We ran r2SCAN on an In atom (bonded to 5 O; to 6 O without the defect; 3.93 Å from the defect) at an O vacancy holding one H (charge -1; as H on metal; the missing O was bonded to 2 Ga and 1 Zn; nearest metals Zn at 1.6 Å, Ga at 1.8 Å, Ga at 1.9 Å, Zn at 3.2 Å and In at 3.3 Å) in amorphous InGaZnO4 (remark: not checked against measurements; a learned potential made the glass; it may ionize in a larger cell; metals trap two of the electrons, and in HSE06 such forms are almost never as stable as charge +1; without the cell's charged background, about 0.2 eV higher per unit of positive charge; with the core hole its sign may differ) and found that its initial-state In 1s binding-energy shift (relative to its element's mean in the defect-free film) is 0.33 eV and its initial-state In 1s binding-energy shift (relative to the same atom without the defect) is 0.04 eV.